{"formula": "L21-TiNi2Al", "xc": "PBEsol", "remark": "without LO-TO splitting", "maximum zone-center phonon frequency (no LO-TO splitting) [cm-1]": 328}